Simulation summary

Sc5O7 (space group C2/m) / r2SCAN meta-GGA / average QTAIM charge of Sc: 1.99 e / average QTAIM charge of O: -1.42 e
rock-salt LuBi / r2SCAN+rVV10 / cell volume per atom: 29.3 Å^3/atom
Nb1 O6 Pa1 Sr1 (space group P3̄1c, No. 163) / r2SCAN meta-GGA / average electron effective mass: 11.00 m_e
Ca5Y3Se8 (space group R-3m) / r2SCAN+rVV10 / average QTAIM charge of Ca: 1.44 e / average QTAIM charge of Y: 1.78 e / average QTAIM charge of Se: -1.57 e
Na4 Rh3 S8 V1 (space group R3̄m, No. 166) / r2SCAN meta-GGA / 4d orbital population per Rh atom (occupied states): 7.8 / VBM-referenced center of mass of the occupied Rh 4d partial DOS: -2.48 eV / 3d orbital population per V atom (occupied states): 3.6 / VBM-referenced center of mass of the occupied V 3d partial DOS: -1.67 eV / 3p orbital population per S atom (occupied states): 4.7 / VBM-referenced center of mass of the occupied S 3p partial DOS: -3.26 eV
Dy2ReB6 (space group Pbam) / r2SCAN meta-GGA / optical reflectivity R at 450 nm: 41 % / optical reflectivity R at 550 nm: 42 % / optical reflectivity R at 633 nm: 40 % / optical reflectivity R at 650 nm: 40 %
Ge5 Yb3 (space group P6̄2m, No. 189) / r2SCAN meta-GGA / Re ε_r at 633 nm wavelength: 9.5 / Im(ε) at 633 nm: 20
Cs1 K1 Pd1 S2 (space group Imm2, No. 44) / r2SCAN+rVV10 / theoretical band-gap energy: 1.26 eV
Cs1 Mg1 S3 Sc1 (space group Cmcm, No. 63) / r2SCAN+rVV10 shifted to the HSE06 gap / n (E ∥ a, λ = 589 nm): 2.32 / refractive index n_b at 589 nm: 2.18 / refractive index at 589 nm for light polarized along c: 2.27
Hf1 N4 Pu2 U1 (space group P2/m, No. 10) / HSE06 hybrid DFT / theoretical band-gap energy: 0.00 eV
Hf2 In1 Zn1 (space group I4/mmm, No. 139) / r2SCAN meta-GGA / nearest-neighbour Hf–In distance: 3.01 angstrom / nearest-neighbour Hf–Zn distance: 3.01 angstrom
Co1 La1 Mg1 Y2 (space group P4/mmm, No. 123) / r2SCAN meta-GGA / EFG V_zz (Mg): 0.28 ×10²¹ V/m² / EFG asymmetry (Mg): 0.00 / unsigned quadrupole coupling constant (QCC) of Mg: 1.34 MHz / frequency of the uppermost Mg NQR line: 0.402 MHz / EFG V_zz (Co): 5.31 ×10²¹ V/m² / EFG asymmetry (Co): 0.00
Ga2 I8 Mn1 (space group C2/m, No. 12) / r2SCAN+U+rVV10 / cell volume per atom: 39.0 Å^3/atom
F12 P4 Pt1 (space group I4̄3m, No. 217) / r2SCAN+rVV10 / atomisation energy per atom including spin-orbit effects: 4.28 eV atom⁻¹
C₁₀H₁₆CoO₁₀ (space group P1̄, No. 2) / r2SCAN+U+rVV10 / 3d orbital population per Co atom (occupied states): 7.2 / VBM-referenced center of mass of the occupied Co 3d partial DOS: -2.69 eV / 1s orbital population per H atom (occupied states): 0.5 / VBM-referenced center of mass of the occupied H 1s partial DOS: -7.00 eV / 2p orbital population per C atom (occupied states): 2.5 / VBM-referenced center of mass of the occupied C 2p partial DOS: -5.72 eV
Ag1 Mg2 S4 Tl1 (space group I4̄2m, No. 121) / HSE06 hybrid DFT / theoretical minimum direct energy gap: 2.03 eV / theoretical E_gap with SO coupling: 2.04 eV / theoretical smallest direct gap including spin–orbit coupling (SOC): 2.04 eV
Cm₂SiO₄(CO₃) (space group P1̄, No. 2) / r2SCAN meta-GGA / electron mass in a direction 16° away from the perpendicular to the b–c plane: 43 m_e
Br4 I3 Nb3 Se1 (space group P3m1, No. 156) / r2SCAN+SOC / r²SCAN bandgap including SOC: 0.82 eV
Co1 O1 Se1 Sr1 (space group P6₃mc, No. 186) / r2SCAN meta-GGA / average QTAIM charge of Sr: 1.57 e / average QTAIM charge of Co: 0.89 e / average QTAIM charge of O: -1.37 e / average QTAIM charge of Se: -1.09 e
Mn2 O8 Sn3 (space group C2/m, No. 12) / HSE06 hybrid DFT / theoretical band-gap energy: 2.13 eV
RTP (RbTiO(PO₄)) / r2SCAN meta-GGA / average QTAIM charge of Rb: 0.89 e / average QTAIM charge of Ti: 2.39 e / average QTAIM charge of P: 3.88 e / average QTAIM charge of O: -1.43 e
Ba2 In1 Se5 Te1 (space group Cmc2₁, No. 36) / HSE06 hybrid DFT / theoretical band-gap energy: 0.00 eV
Sc2 Se1 (space group Cmcm, No. 63) / r2SCAN meta-GGA / density of states at the Fermi energy: 0.74 per eV per atom
SrGe2B2O8 (space group Pnma) / r2SCAN meta-GGA / elastic stiffness C11: 115 GPa / elastic stiffness C12: 81.0 GPa / elastic stiffness C13: 47.3 GPa / elastic stiffness C22: 205 GPa / elastic stiffness C23: 57.1 GPa / elastic stiffness C33: 197 GPa
Nb5 Ta1 (space group Cmmm, No. 65) / r2SCAN meta-GGA / elastic stiffness C11: 223 GPa / elastic stiffness C12: 176 GPa / elastic stiffness C13: 138 GPa / elastic stiffness C22: 217 GPa / elastic stiffness C23: 145 GPa / elastic stiffness C33: 257 GPa
Sn3 Y1 (space group I4/mmm, No. 139) / r2SCAN meta-GGA / 4d-projected local density of states at the Fermi level per eV per yttrium atom: 0.61 / 5s-projected local density of states at the Fermi level per eV per tin atom: 0.10 / 5p-projected local density of states at the Fermi level per eV per tin atom: 0.42
Ca1 Ge3 Ta1 (space group P6₃/mmc, No. 194) / r2SCAN meta-GGA / density of states at the Fermi energy: 0.23 per eV per atom
Pt1 Rh3 Sn4 (space group Pm, No. 6) / r2SCAN meta-GGA / 4d orbital population per Rh atom (occupied states): 8.5 / Rh 4d-band center vs. E_F (occupied states): -2.43 eV / 5d orbital population per Pt atom (occupied states): 9.0 / Pt 5d-band center vs. E_F (occupied states): -3.66 eV / 5s orbital population per Sn atom (occupied states): 1.4 / Sn 5s-band center vs. E_F (occupied states): -7.67 eV
Ge1 Li2 Se3 (space group Cc, No. 9) / r2SCAN shifted to the HSE06 gap / theoretical absorption onset energy minus bandgap: 0.03 eV / threshold energy for direct absorption of 10 per micrometer: 3.11 eV / α_dir(589 nm): 0.00 per μm / ideal PCE at 0.5 μm absorber thickness (direct transitions only): 17.0 %
Co2 Cu1 Hf4 Ir1 (space group R3̄m, No. 166) / r2SCAN meta-GGA / elastic shear modulus: 74.5 GPa / E-modulus: 194 GPa / Poisson ratio (ν): 0.30 / density ρ: 13.7 g/cm3 / bulk modulus: 164 GPa / universal elastic anisotropy (A_U): 0.09
Au1 Fe2 Y6 (space group Immm, No. 71) / r2SCAN meta-GGA / density of states at the Fermi energy: 0.85 per eV per atom
CoAgSn4 (space group C2/c) / r2SCAN meta-GGA / cell volume per atom: 23.3 Å^3/atom